Calculated properties

β-Si3N4, Ag_i, chemical potentials referenced to the elemental phases | hybrid DFT (HSE06) (remark: a lower state may be missing; not checked against measurements) | defect formation energy E^f for a mid-gap Fermi level: 3.16 eV | ground-state defect charge for E_F − E_V = E_g/2: 1 e | defect formation energy at the valence band maximum (q = +1): 0.28 eV | defect formation energy at the valence band maximum (q = 0): 4.77 eV | defect formation energy at the valence band maximum (q = -1): 9.44 eV | defect formation energy at the valence band maximum (q = -3): 19.82 eV
gaseous GeH3Cl, name: chlorogermane | ωB97M-V//ωB97X-D3(BJ) | Cl 3p AO contribution to the ionized MO (vertical ionization): 76 % | H 1s AO contribution to the ionized MO (vertical ionization): 19 % | root-mean-square radius of the orbital emptied on vertical ionisation: 1.7 Å
chlorine-terminated Si(110) surface, reaction H2(g) + Cl* → H* + HCl(g) (exchange with a surface group; the two bonds swap partners) at a surface Si atom, 1.25 nm² simulation cell | r2SCAN+rVV10 (remark: not checked against measurements; a higher saddle may lie on the way; includes the strain of a crowded layer) | forward reaction barrier from the adsorbed state: 1.86 eV | E_TS − E(separated reactants): 1.83 eV | ΔE‡_rev (adsorbed products): 1.71 eV
clean W(110) surface, C atom (in C8H23N4Ti; bonded to 2 H and N, and to 3 W of the surface; one of 2 alike) of reacted Ti(NMe2)4 (split into C8H23N4Ti (on W) and H (on W)), adsorbate coverage of 0.88 per nm² | r2SCAN ΔSCF on r2SCAN+rVV10 geometries (remark: its lab check passed, but had no case like this; other products may be lower) | C 1s XPS peak position on a Fermi-referenced binding-energy scale calibrated with one measured line: 285.47 eV
amorphous InGaZnO4 (cooled at 3 K/ps), Zn atom (bonded to 5 O; 3.13 Å from the defect) at interstitial H (charge -1; as H on metal; nearest metals Zn at 1.8 Å, Zn at 2.0 Å, Ga at 2.0 Å, Ga at 2.8 Å and Zn at 3.1 Å) | DFT (r2SCAN) (remark: such values missed their lab check; a learned potential made the glass; usually not the lowest form at this charge) | QCC C_Q for Zn-67: -26.0 MHz | electric field gradient asymmetry parameter: 0.49
heavily cerium-doped β-Ga2O3 (C2/m) with dopants occupying 8.33% of the gallium sites (3.2×10²¹ atoms/cm³), uncharged dopants in a regular array, each next to 6 oxygen atoms, r2SCAN lattice as before doping, SOC ignored | LAK on r2SCAN geometries (remark: not checked against measurements; dopant states pin the Fermi level, so the carrier count is an estimate; the valence band edge is ill-defined) | mean energy of the lowest majority-spin Ce f level in the conduction band (above the valence band edge): 3.98 eV | bottom of the lowest majority-spin Ce f level in the conduction band (above the valence band edge): 3.94 eV | top of the lowest majority-spin Ce f level in the conduction band (above the valence band edge): 3.99 eV | filling of the lowest majority-spin Ce f level in the conduction band: 91 % | share on Ce of the lowest majority-spin Ce f level in the conduction band: 97 %
gas-phase dissociation SiF3(OPh)⁻ → SiF3⁻ + OPh | ωB97M-V//ωB97X-D3(BJ) (remark: not checked against measurements; the ion is at best metastable) | reaction energy for dissociation at 0 K: 1.69 eV
gas-phase abstraction Ir(acac)(cod) + OH → Ir(cyclo[CH2CH2CHCHCH2CHCHCH])(acac) + H2O, acac: acetylacetonate, cod: 1,5-cyclooctadiene | ωB97M-V//ωB97X-D3(BJ) (remark: this method missed its lab check on transition metals' reaction enthalpies) | heat of reaction ΔH at 298 K: -107.9 kJ/mol | Gibbs free energy of reaction at 100 °C and 1 bar: -115.7 kJ/mol | Gibbs free energy of reaction at 200 °C and 1 bar: -118.0 kJ/mol | Gibbs free energy of reaction at 300 °C and 1 bar: -120.3 kJ/mol | Gibbs free energy of reaction at 400 °C and 1 bar: -122.6 kJ/mol